DFT results

When Sn incorporated on the Ga site in a-GaO (atomic ratio Ga:O = 40:60) is calculated with DFT-HSE06 (remark: this method failed its lab check; a learned potential made the glass; often metastable), the SD of the (+1/0) level above E<sub>V</sub> over sites is 0.32 eV.
When electrons trapped by the film itself in a-AlMgO (atomic ratio Al:Mg:O = 28.6:14.3:57.1) is calculated with DFT-HSE06 (remark: this method failed its lab check; a learned potential made the glass; often metastable), the SD of the (0/-1) level above E<sub>V</sub> over sites is 0.22 eV, the SD of the (-1/-2) level above E<sub>V</sub> over sites is 0.16 eV and the SD of the (0/-2) level above E<sub>V</sub> over sites is 0.14 eV.